crystal  symmetry  method  perceptual lightness L*  CIELAB a*  b* value  C*
Bi3Sr2Zn2  Cmcm, orthorhombic  r2SCAN+rVV10  76  0.00  -2  2
Hf3RuZn2  P4/mmm, tetragonal  DFT (r2SCAN)  80  0.00  5  5
Ga9Mg2Y  P4/mmm, tetragonal  DFT (r2SCAN)  93  0.00  1  1
GeRu5Ta4  P4/mmm, tetragonal  DFT (r2SCAN)  77  0.00  -4  4
Au4LaZn2  I4/mmm, tetragonal  DFT (r2SCAN)  81  1  1  1
SeTiZr  P4/nmm, tetragonal  DFT (r2SCAN)  75  -2  5  5
Ir5AuZn6  Immm  DFT (r2SCAN)  78  0.00  2  2
Au5Li  Cmmm, orthorhombic  DFT (r2SCAN)  86  4  20  20
BiCa2Pd5  I4mm, tetragonal  DFT (r2SCAN)  78  -1  3  4
Al2AuZr  Cmcm, orthorhombic  DFT (r2SCAN)  77  1  0.00  1
AlFePt2  P4/mmm, tetragonal  DFT (r2SCAN)  84  -2  4  5
Fe4NiPt  Pmmm, orthorhombic  DFT (r2SCAN)  81  0.00  1  1
Hg2GeSe  Pmn21  r2SCAN+rVV10  78  -3  2  4
Bi6O12Sb  R-3, rhombohedral  DFT (r2SCAN)  48  1  -5  5
AcGa2Ir2Li  P-3m1, trigonal  DFT (r2SCAN)  84  1  3  3
BaCaMgZn  F-43m, cubic  DFT (r2SCAN)  81  -2  6  7
antiperovskite InNNi3  -  DFT (r2SCAN)  67  -4  -2  4
Hf2Se3  C2/m  DFT (r2SCAN)  57  12  4  13
La2C2Cl  C2/c  DFT (r2SCAN)  74  -5  14  15
GaLaRh2Sb  P4/nmm, tetragonal  DFT (r2SCAN)  75  -2  2  3
Bi3Sc3Zr2  P6_3/mcm, hexagonal  DFT (r2SCAN)  71  0.00  3  3
CeScSi  I4/mmm  DFT (r2SCAN)  74  3  1  3
Ca2FO6Ta2  Fd-3m, cubic  DFT (r2SCAN)  41  0.00  -5  5
Ta5CrFe4  P4/mmm  DFT (r2SCAN)  80  0.00  0.00  0.00